Calculated properties

gallium(III) arsenide, (O(As)–Cu(Ga)) defect complex, in its lowest form at each charge | DD-r2SCAN | relaxation volume ΔV_rel of the 0 charge state -19.9 Å³ | lower bound over defect orientations of the formation energy change per unit tensile biaxial strain in the (001) plane, defect charge 0 71 meV/% | maximum dE_f/dε over defect orientations for biaxial tensile strain in the (001) plane, charge state 0 124 meV/% | rate of change of the formation energy with uniaxial-stress tensile strain along [110], q = 0, lowest value over orientations 11 meV/% | highest slope of formation energy vs. tensile strain among defect orientations, uniaxial stress along [110], charge 0 111 meV/%
SiI2N(CH3)2* → SiIN(CH3)2* + I* on the Si-terminated (10-11) surface of hexagonal MoSi2 | rev-vdW-DF2 (remark: this method missed its lab check) | ETS − EIS, with the adsorbed reactant as initial state 0.02 eV
aqueous-phase deprotonation [La(OH)(H2O)7]²⁺ → [La(OH)2(H2O)5]⁺ + H⁺ + H2O | PBE0-D3(BJ)/SMD//B3LYP-D4 with no outer waters and a literature proton hydration energy (remark: the same calculation in ωB97M-V/SMD missed its lab check; the method's mean absolute error on like measurements is 4.1 log units) | negative base-10 logarithm of the acid dissociation constant at 25 °C 13.9
a shorted capacitor of polar (Pca21) Hf0.5Zr0.5O2 (001) between Ta-ended TaN(111) electrodes, 8 cation planes thick, ordered alloy, rock-salt TaN strained to fit the film, abrupt single-domain model, polarization counted from cubic fluorite, at the interface that the polarization points toward | r2SCAN+rVV10 (remark: not checked against measurements; an electrode reconstructed) | areal density of Hf(film)–Ta(electrode) contacts 15.1 per nm² | minimum Hf(film)–Ta(electrode) interatomic distance d_min 2.92 Å | ⟨d⟩ of Hf(film)–Ta(electrode) contacts 3.36 Å
scandium trialuminide (space group Pm-3m), suspended 0.46 nm diameter [111]-oriented nanowire, 7 atoms per repeat, as Al5Sc2 | r2SCAN (remark: this method missed its lab check on elements' work functions; partly reconstructed from the ideal cut; magnetic here, unlike the bulk, perhaps spuriously) | WF 3.56 eV
restructured amorphous Al2O3 surface bearing OH groups following uptake of 5.4 HCl per nm², 1.11 nm² cell | RPBE//r2SCAN+rVV10 (remark: a rebuilt layer, which a real surface needn't reach; one patch of a glass that a learned potential made) | modification-induced vacuum level shift, measured against the potential deep inside the slab 1.71 eV
thermal ALD of TiSi2 on Si-terminated C54-TiSi2(111) from Ti(N(CH3)2)3Cp, then Si3H8, doses: 10 Pa for 2 s then 100 Pa for 10 s, with 5 s purges | a mean-field microkinetic model on optB88-vdW//rev-vdW-DF2 (worse than guessing on published processes) (remark: this model missed its lab check; the model has no sink for the precursor's carbon, so any that stays limits growth; saturation is unsure, as dense layers rebuild the surface; no growth of TiSi2, with solid SiC favoured; that may be false, as this functional puts deposition too far uphill; not yet steady) | net number of Si atoms deposited per unit area per cycle at 400 °C 0.00 atoms/nm² | net number of Ti atoms deposited per unit area per cycle at 400 °C 0.00 atoms/nm²
gas-phase reaction Y(vinyl)3 → YH(vinyl)2 + C2H2 | ωB97M-V//PBE0-D3(BJ) (remark: not checked against measurements; the saddle lies below the separated products) | one-step enthalpic barrier at 298 K 148.7 kJ/mol | activation Gibbs energy ΔG‡ at 298 K and 1 bar for a single step 150 kJ/mol | activation Gibbs energy ΔG‡ at 500 K and 1 bar for a single step 150 kJ/mol | activation Gibbs energy ΔG‡ at 700 K and 1 bar for a single step 149 kJ/mol
Si substituting for Rh at the Σ5 (310)[001] symmetric tilt grain boundary in CsCl-type RhAl, most stable site, one solute atom per 0.84 nm² | r2SCAN | r_min(Si–Rh) measured from the solute 2.24 Å | r_min(Si–Al) measured from the solute 2.40 Å | Bader charge of the Si solute 0.37 e | atomic volume of the Si solute (Voronoi) 13.4 Å³
amorphous Ga2O3, Ga atom (with a share of the trapped electrons; neighbours O at 1.90, 1.90, 1.92 and 2.25 Å; nearest metal Ga at 2.48 Å; 1.78 Å from the defect) at an O vacancy (charge 0; the missing O was bonded to 4 Ga; nearest metals Ga at 1.5 Å, Ga at 1.8 Å, Ga at 2.3 Å, Ga at 2.3 Å and Ga at 3.4 Å) | LAK ΔSCF on r2SCAN geometries (remark: not checked against measurements; a learned potential made the glass) | EB(Ga 2p) − ⟨EB(Ga 2p, defect-free film)⟩ -0.67 eV
gaseous InBr3(py)⁻, doublet, anion of: tribromo(pyridine)indium | ωB97X-D3(BJ) | In–Br distance (center to ligand) 2.500 Å | r(In-N) 2.089 Å | Br-In-Br bond angle (min.) 109 degrees | ∠(Br–In–Br)_max 113 degrees | smallest bromine–indium–nitrogen angle 107 degrees | widest Br–In–N angle 111 degrees
first intermediate in the aqueous cleavage of the Si-H bond of Si(SiH3)(OH)2-H (a cluster model of silicon) by OH⁻, 3 further explicit waters, etchant at 1 mol/L, associative path; at this point: adduct | B3LYP-D4/C-PCM | d(Si–H) for the bond to the leaving group 1.570 Å
BaMgSi (space group P4/nmm), r2SCAN structure | LAK (remark: its Fermi surface is small, so slight doping could change this greatly) | ballistic conductance per unit area across the (001) plane 0.0280 ×10¹⁵ S/m² | ballistic conductance per unit area across the (100) plane 0.0474 ×10¹⁵ S/m² | ballistic conductance per unit area across the (110) plane 0.0447 ×10¹⁵ S/m² | ballistic conductance per unit area across the (101) plane 0.0427 ×10¹⁵ S/m² | ballistic conductance per unit area across the (111) plane 0.0432 ×10¹⁵ S/m²
the gas-phase dissociative ionization e⁻ + Ru(CO)2(NH3) → Ru(CO)(NH3) + CO⁺ + 2 e⁻ | B2GP-PLYP-D3(BJ)//ωB97X-D3(BJ) (remark: not checked against measurements) | thermochemical onset at 0 K 16.37 eV
Si(001)/Si2N2O system, Si dangling bond (backed by three Si, a centre of the Pb family) near the interface, 0.8 Å into the Si from interface 1, total charge +1, reaction: among the atoms of Si-H + H in a bond of the channel, a step that breaks Si-H and forms Si-Si and H-H | r2SCAN (remark: one path at one site in one model; a more direct path may be much lower; only H's modes are counted; the same calculation in HSE06 missed its lab check) | ZPE correction to Ea,fwd with ordinary hydrogen (protium) -0.056 eV | ΔZPE of the forward barrier for D -0.040 eV | zero-point energy correction to the reverse barrier for hydrogen -0.053 eV | ZPE correction to the reverse activation energy (D) -0.038 eV | reaction-energy shift from zero-point motion for ¹H -0.003 eV | ΔE_ZPE (reaction, D) -0.002 eV
β-Ga2O3 (C2/m) with substitutional W_Ga at a concentration of 1.6×10²¹ cm⁻³ (4.17% of Ga sites), periodic array of neutral dopants, site beside 6 O, at the undoped r2SCAN lattice, site symmetry m, no spin-orbit coupling | r2SCAN (remark: not checked against measurements; dopant states pin the Fermi level, so the carrier count is an estimate) | theoretical mean energy of the majority-spin W d level in the gap (above the valence band edge) 2.91 eV | theoretical bottom of the majority-spin W d level in the gap (above the valence band edge) 2.85 eV | theoretical top of the majority-spin W d level in the gap (above the valence band edge) 2.95 eV | filling of the majority-spin W d level in the gap 100 % | share on W of the majority-spin W d level in the gap 79 %
a free-standing (100) film of 4 cation layers cut from polar orthorhombic (Pca21) Hf0.5Zr0.5O2, polar axis c, Hf and Zr in alternate planes, with 2 × (O replaced by 2 F) on each face per 26 Å² cell | r2SCAN+rVV10 (remark: the same calculation in HSE06 missed its lab check; the k-mesh can miss a band edge) | E_vac − E_VBM(bulk) at the positive polar surface 9.40 eV | IP (bulk VBM, P⁻ surface) 9.44 eV
the reactant complex of the gas-phase reaction MoH2Cp2 + SiCl(OSiH3)3 → MoH2CpCl + Si(OSiH3)3(cyclo[CHCHCHCHCH]), singlet; second reactant: a molecular model of a chloride; surface modeled: silica | r2SCAN-D4//ωB97X-D3(BJ) (remark: not checked against measurements) | enthalpy relative to the separated reactants at 298 K -26.8 kJ/mol
nitrogen-on-oxygen substitutional defect in InGaZnO4 (amorphous, 270 K/ps cooling), at an O site originally bonded to Ga at 1.88 Å, In at 2.08 Å, Zn at 2.28 Å, In at 2.36 Å, Fermi level at the conduction band minimum, against ½N2 and ½O2 | DD-PBE0 (remark: a learned potential made the glass; not checked against measurements, and a related check on crystals missed; one site in one model) | ΔEf (charge -1) 3.16 eV
monoclinic zirconium oxide (space group P21/c), Hg(Zr), net spin 1 μB at charge -3 and 0 μB at charge -4 | DD-r2SCAN (remark: one charge is never the lowest (negative U); it has rearranged away from the named sites; such values missed their lab check) | E(q = -3, Req of q = -4) − E(q = -3, Req of q = -3) 1.36 eV | Huang-Rhys parameter for charge state -3, from the relaxed geometry of charge state -4 86 | effective phonon energy at charge -3, -3/-4 configuration coordinate 13 meV | E(q = -4, Req of q = -3) − E(q = -4, Req of q = -4) 1.56 eV | Huang-Rhys parameter for charge state -4, from the relaxed geometry of charge state -3 75 | effective phonon energy at charge -4, -3/-4 configuration coordinate 18 meV
wurtzite AlN with 8.33% B on the cation sublattice, the B atoms occupying only every other basal plane, stress-free, Al44B4N48 cell | HSE06 (remark: the same calculation in r2SCAN+rVV10 missed its lab check) | electromechanical coupling coefficient k_t² 6.4 %
gaseous Ir(NO)⁺, doublet, cation of: nitrosyliridium | ωB97X-D3(BJ) | r(Ir-N) 1.727 Å
non-crystalline In–Ga–Zn oxide with [In]:[Ga]:[Zn] = 1:3:2, O atom (bonded to 3 Ga; 3.62 Å from the defect) at interstitial H (charge +1; as a hydroxyl; nearest metals Ga at 2.3 Å, Zn at 2.4 Å, Zn at 2.7 Å, Zn at 2.7 Å and Ga at 3.2 Å) | HSE06 on r2SCAN geometries (remark: such values missed their lab check; a learned potential made the glass; the sign means little, as η is near 1) | ¹⁷O QCC (C_Q) -3.57 MHz
cyclo[C(CH3)(SiH3)CHCHCHCH] on Si-terminated PtSi(011) (axes b < a < c) | optB88-vdW//rev-vdW-DF2 (remark: the same calculation in rev-vdW-DF2 missed its lab check) | adsorbate binding energy (negative = attractive) -1.80 eV | formation energy relative to CH4(g), SiH4(g) and H2(g) 4.78 eV